1. Ba3Pt7Ga2 (C2/m): rev-vdW-DF2 N(E) within ~0.4 eV of E$_{F}$ 0.390 states/eV per atom
2. orthorhombic V-Co compound V$_{15}$Co (Cmmm): HSE06 hybrid DFT N(E) within ~0.4 eV of E$_{F}$ 1.082 states/eV per atom
3. InGa5Al2N8 (P-4m2), neutral Al interstitial, 32-atom cell, from the pure elements: HSE06 hybrid DFT (remark: doubtful: it includes the strain energy of another functional's geometry) E$_{f}$ 6.33 eV
4. tetragonal Ti-Fe-Zn compound Ti$_{4}$FeZn(101) surface (P4/mmm), 11.3 Å thick layer: DFT (PBEsol) vacuum work function 3.31 eV
5. tetragonal Zr$_{8}$CN$_{7}$ (P4/mmm), V$_{N}$[0] (site 2 of 4), 32-site supercell: r2SCAN meta-GGA N(E) within ~0.4 eV of E$_{F}$ 0.326 states/eV per atom
6. monoclinic Sr$_{6}$GeN$_{2}$(010) surface (C2/m), 10.5 Å thick layer: HSE06 hybrid DFT N(E) within ~0.2 eV of E$_{F}$ 0.420 states/eV per atom
7. Ca2Rh3Al (R-3m), Zn substituting for Al, 1 in 4: r2SCAN meta-GGA unit-cell edge length a 5.522 Å, lattice constant c 12.08 Å, ⟨d$_{NN}$⟩ (dopant site, 6-fold coordination) 2.603 Å, volumetric strain based on volume per atom -0.161 %
8. mu-phase Ta$_{7}$Ni$_{6}$(10-11) surface, 8.3 Å thick layer: HSE06 hybrid DFT vacuum work function 4.31 eV
9. Ge7Si4C (Cm), neutral Ge-on-Si antisite (site 4 of 4), 36-atom cell: DFT (PBEsol) N(E) within ~0.4 eV of E$_{F}$ 0.098 states/eV per atom
10. tetragonal UCuPO(100) surface (P4/nmm), 5.6 Å thick layer: r2SCAN meta-GGA (remark: doubtful: it includes the strain energy of another functional's geometry) surface energy σ 1.33 J m⁻²
11. stannite Cu$_{2}$HgSiTe$_{4}$, Sb$_{Si}$, 1 in every 5 substituted: DFT (PBEsol) (remark: doubtful) energy of substitution 0.61 eV
12. monoclinic B$_{5}$N$_{2}$PAs$_{2}$ (Cm), V$_{N}$[0] (site 1 of 2), 30 atoms per supercell, pure elements as reference: r2SCAN meta-GGA E$_{f}$ 4.03 eV
13. tetragonal copper tantalum antimonide (CuTa$_{2}$Sb$_{3}$) (P-4m2): r2SCAN meta-GGA calculated E$_{g}$ 0.00 eV
14. Ru2PtGa3, (010) film, about 13 Å thick ({110} on the underlying cubic axes), with Ir for the outermost Ru: rMS-RPBEl vacuum work function 4.80 eV
15. tetragonal RhSbO$_{4}$ (I4$_{1}$md): PBEsol+DMFT long-time d-shell moment in the paramagnet (maximum over sites) 0.000 Bohr magnetons, largest equal-time local magnetic moment of any d shell 1.014 Bohr magnetons
16. monoclinic barium zinc indium germanide (Ba$_{3}$ZnInGe$_{2}$) (C2/c): PET-MAD-S 1.6 (machine-learned potential) incompressibility 35 GPa
17. Co3Ni2Si5 (P4/mmm), (110) surface, 5.9 Å film: HISS (remark: doubtful: it includes the strain energy of another functional's geometry) surface energy σ 0.90 J m⁻²
18. ZrTiAs (I4/mmm): DFT (PBEsol) stiffness matrix element C33 279.9 GPa, stiffness matrix element C44 72.51 GPa, Poisson's ratio (Hill) 0.279, polycrystalline P-wave velocity 6.046 km/s, shear sound speed (polycrystalline) 3.347 km/s, Debye temperature from elastic constants 430.1 K
19. orthorhombic La$_{3}$PAs$_{2}$(001) surface (Immm), 12.9 Å thick layer: HSE06 hybrid DFT calculated E$_{g}$ 0.15 eV
20. monoclinic aluminum vanadium oxide (Al$_{2}$V$_{2}$O$_{7}$) (C2/c), (001) slab, 9.7 Å thick layer: r²SCAN+D3(BJ)-ATM largest atomic spin magnetic moment 0.926 Bohr magnetons
21. cubic lithium strontium niobium oxide (LiSr$_{4}$Nb$_{3}$O$_{12}$) (Im-3m): r2SCAN meta-GGA calculated E$_{g}$ 2.82 eV
22. Ag2AlGaTe4 (P21): HSE06 hybrid DFT calculated E$_{g}$ 1.57 eV
23. rhombohedral titanium niobium carbide (TiNb$_{3}$C$_{3}$) (R3m), (11-20) slab, 4.6 Å thick layer: HSEsol vacuum work function 3.65 eV
24. monoclinic ordered Ba$_{2}$AsCl$_{0.5}$I$_{0.5}$ (P2/m), Se$_{Cl}$, 1 in every 4 substituted: AM05 net spin magnetic moment per cell 0.999 Bohr magnetons, largest atomic spin magnetic moment 0.387 Bohr magnetons
25. trigonal Ca-Pt-Ga-Sn compound Ca$_{3}$PtGa$_{3}$Sn$_{2}$ (P31m): r2SCAN meta-GGA N(E) within ~0.4 eV of E$_{F}$ 0.346 states/eV per atom
26. hexagonal tantalum niobium molybdenum selenide (Ta$_{2}$NbMoSe$_{8}$) (P-6m2), Bi$_{Ta}$, Bi doping level: 16.7%: r²SCAN+rVV10 unit-cell edge length a 3.468 Å, lattice constant c 25.97 Å, ⟨d$_{NN}$⟩ (dopant site, 6-fold coordination) 2.850 Å, volumetric strain based on volume per atom 2.737 %
27. tetragonal Mg-Nb-Pd compound Mg$_{4}$NbPd$_{5}$(101) surface (P4/mmm), 8.7 Å thick layer: r²SCAN+rVV10 N(E) within ~0.2 eV of E$_{F}$ 0.485 states/eV per atom
28. V-W-Ru compound V$_{3}$WRu$_{2}$, (010)-oriented slab, roughly 13 Å in thickness, a {110} face of the cubic parent, outermost ruthenium substituted with cobalt: DFT (PBEsol) mean distance to the closest neighbouring atom 2.492 Å, thickness excluding van der Waals radii 10.48 Å, distance from a substituted site to the nearest host atom in the film 2.300 Å
29. tetragonal In$_{2}$GeTe(110) surface (I-42d), 6.8 Å thick layer: r2SCAN meta-GGA surface energy σ 0.48 J m⁻²
30. trigonal strontium niobium aluminum oxide (Sr$_{3}$NbAl$_{2}$O$_{9}$) (P-3m1), Sr$_{Al}$[0], 45-site supercell: DFT (PBEsol) N(E) within ~0.4 eV of E$_{F}$ 0.370 states/eV per atom
31. orthorhombic Ba-Sr-Ca compound Ba$_{3}$Sr$_{2}$Ca(100) surface (Cmmm), 6.6 Å thick layer: DFT (PBEsol) vacuum work function 2.42 eV
32. monoclinic ordered Ru$_{2}$Ge$_{1.5}$Si$_{1.5}$ (C2), V$_{Si}$[0] (8-fold site), 40-site supercell: HSE06 hybrid DFT calculated largest energy gap near the Fermi level 0.427 eV